First-principles data

Task: estimate the r2SCAN result for monoclinic Ru2SeS3 (No. 4).
Answer: elastic constant C46 1.7 GPa